{"compound": "Co7Rh", "space_group": "Imm2", "method": "DFT-PBEsol", "average volume per atom [A^3/atom]": 10.9}
{"compound": "Fe3Co3NiPt", "space_group": "C2/m", "method": "AM05", "net magnetic moment μ [μB per atom]": 1.71}
{"compound": "AgCrTiS4", "space_group": "P2", "method": "HISS", "theoretical largest eigenvalue gap in the neighborhood of the Fermi level [eV]": 1.587, "theoretical gap between the highest occupied and lowest unoccupied levels [eV]": 1.587, "max. atomic spin moment m_s [μB]": 2.969}
{"compound": "TiMo2TaS8", "space_group": "P-6m2", "system": "Re substituting for Mo, 1 in 6", "method": "rVV10", "substitution energy E_sub [eV]": 1.36}
{"compound": "Mg2ZnBN3", "space_group": "P63/mmc", "system": "Al_Zn, 1 out of 6", "method": "optB88-vdW", "remark": "doubtful: it includes the strain energy of another functional's geometry", "substitution energy E_sub [eV]": -0.52}
{"compound": "Ni2AgIn2(10-10) surface", "space_group": "P-3m1", "system": "11.2 Å thick", "method": "DFT-r2SCAN", "nearest-neighbor distance averaged over all atoms [Å]": 2.548, "film thickness (nucleus to nucleus) [Å]": 10.10, "minimum interatomic distance [Å]": 2.441}
{"compound": "AgHg2GaSe4", "space_group": "I-42m", "system": "neutral Ga interstitial, 32-atom cell, from the pure elements", "method": "PET-OMAD-S (machine-learned potential)", "formation energy [eV]": 1.00}
{"compound": "Ba2YS3", "system": "film, in (10-10) orientation,, thickness: approx. 14 Å, indexing: ordered cell, substitution: Sr for outermost Ba", "method": "BLYP", "theoretical band gap [eV]": 0.00}
{"compound": "AgCuAu2Sn2", "space_group": "Cmme", "method": "DFT-HSE06", "N(E) within ~0.4 eV of E_F [states/eV per atom]": 0.273}
{"compound": "CuGaGe", "space_group": "F-43m", "method": "r2SCAN+SOC", "N(E) within ~0.2 eV of E_F [states/eV per atom]": 0.303, "average v_F [10⁵ m/s]": 11.23}
{"compound": "GeAs2Te4", "space_group": "R-3m", "system": "Sc_Te (3-fold site), 1 out of 16", "method": "SOGGA", "remark": "doubtful: it includes the strain energy of another functional's geometry", "substitution energy E_sub [eV]": -1.01}
{"compound": "Nb2W2Mo(0 1 0) surface", "space_group": "Fmm2", "system": "4.5 Å thick", "method": "PET-OMAD-S (machine-learned potential)", "surface formation energy [J m⁻²]": 2.78}
{"compound": "Y6ZnTe2", "space_group": "P-62m", "system": "Se substituting for Te, 1 in 6", "method": "DFT-HSE06", "substitution energy E_sub [eV]": -0.04}
{"compound": "CoAlF6(10-10) surface", "space_group": "R-3", "system": "7.2 Å thick", "method": "HSEsol", "remark": "doubtful: this k-mesh is coarse for a metal", "E_vac − E_VBM [eV]": 10.76}
{"compound": "pentatitanium trisilicide", "space_group": "P63/mcm", "system": "Ru_Ti (15-fold site), 1 out of 20", "method": "DFT-PBEsol", "N(E) within ~0.4 eV of E_F [states/eV per atom]": 0.749}
{"compound": "ZrPtZn", "space_group": "P-62m", "method": "DFT-r2SCAN", "crystallographic density D_x [g/cc]": 11.20, "nearest-neighbor distance averaged over all atoms [Å]": 2.682, "unit cell dimension a [Å]": 7.159, "c-axis lattice parameter [Å]": 3.526, "avg. distance from Zr to its 11 NNs [Å]": 2.941}
{"compound": "cesium uranate", "space_group": "I4/mmm", "system": "vanadium atom occupying a uranium lattice site, 1 out of 5", "method": "DFT-HSE06", "remark": "doubtful: it includes the strain energy of another functional's geometry", "substitution energy E_sub [eV]": 6.65}
{"compound": "Hf2Pd2Au", "system": "(001) film, about 10 Å thick (on the ordered crystal's own axes), with Cu for the outermost Au", "method": "DFT-HSE06", "N(E) within ~0.2 eV of E_F [states/eV per atom]": 0.557}
{"compound": "MgBeSn2As4(1 0 0) surface", "space_group": "I-4", "system": "8.7 Å thick", "method": "MACE-MPA-0 (machine-learned potential)", "surface formation energy [J m⁻²]": 0.68}
{"compound": "MgY3Sc3Se8", "space_group": "R-3m", "system": "neutral Sc_Se (5-fold site), 30-atom host supercell, chemical potentials taken from the elemental phases", "method": "PET-OMat-S (machine-learned potential)", "formation energy [eV]": 3.54}
{"compound": "ReSeTe(1 1 0) surface", "space_group": "F-43m", "system": "9.0 Å thick", "method": "DFT-r2SCAN", "nearest-neighbor distance averaged over all atoms [Å]": 2.502, "film thickness (nucleus to nucleus) [Å]": 7.821, "minimum interatomic distance [Å]": 2.339}
{"compound": "KRuO3", "space_group": "P21/c", "method": "DFT-r2SCAN", "max. atomic spin moment m_s [μB]": 0.493}
{"compound": "ordered In0.25Ga0.25Al0.5Sb", "space_group": "Amm2", "system": "Ge_Ga (site 2 of 2), 1 out of 4", "method": "DFT-PBEsol", "theoretical gap between the highest occupied and lowest unoccupied levels [eV]": 0.000}
{"compound": "strontium metavanadate", "space_group": "C2/m", "system": "Y_Sr, 1 out of 6", "method": "r2SCAN+D3(BJ)", "remark": "doubtful: it includes the strain energy of another functional's geometry", "substitution energy E_sub [eV]": -1.30}
{"compound": "UBiTe", "space_group": "P4/nmm", "system": "(100) surface, 8.7 Å film", "method": "DFT-PBEsol", "work function φ [eV]": 4.01}
{"compound": "cubic CaZrF6", "space_group": "Fm-3m", "system": "(001) surface, 8.5 Å film", "method": "HISS", "theoretical band gap [eV]": 10.26}
{"compound": "Zr3RhNi2Ga3", "space_group": "P-62m", "method": "HISS", "N(E) within ~0.2 eV of E_F [states/eV per atom]": 0.333}
{"compound": "CoTeI", "system": "neutral V_I in a sheet, 36-atom supercell", "method": "DFT-PBEsol", "remark": "doubtful", "E_vac − E_VBM [eV]": 4.52}
{"compound": "Sr3Ca2Sb3", "space_group": "P63/mcm", "system": "neutral O_i, 32-atom host supercell, chemical potentials taken from the elemental phases", "method": "DFT-PBEsol", "formation energy [eV]": -5.14}
{"compound": "Ta3V3Si2Ge", "space_group": "P-6", "method": "MS2", "N(E) within ~0.4 eV of E_F [states/eV per atom]": 0.468, "electron spin polarization in an energy window around E_F [%]": -15.68, "max. atomic spin moment m_s [μB]": 1.255}
{"compound": "potassium calcium bromide(10-11) surface", "space_group": "R-3", "system": "12.5 Å thick", "method": "MS2", "E_vac − E_VBM [eV]": 6.36}
{"compound": "Mg4Pd3In", "space_group": "P4/mmm", "system": "Tl_In, 12.5% Tl doping", "method": "r2SCAN+SOC", "N(E) within ~0.4 eV of E_F [states/eV per atom]": 0.320}